Cu2MnGeTe2S2 (space group C2)
functional: r²SCAN
enthalpy of formation: -0.38 eV atom⁻¹

Ba2FeSe3 (space group Pnma)
functional: r2SCAN+rVV10
enthalpy of formation: -1.72 eV atom⁻¹